First-principles data

- beta-Ga2O3 [C2/m], tantalum substituting for gallium, charge +1, spin 1/2, on the Ga site with 6 O at a mean 2.00 Å, about Cs symmetry, nucleus: Ta with 6 O at 1.97 to 2.14 Å, part of the defect and with the most spin: HSE06 (remark: transition-metal guests' couplings missed their lab check; sensitive to the k-mesh; rough, as it's sensitive to the k-mesh; the orbital term is left out, and may be large; the isotropic part lacks core polarization; in a test radical the isotropic part was over 25% off the all-electron value) axial ¹⁸¹Ta hyperfine coupling b (A∥ = a + 2b) -74.3 MHz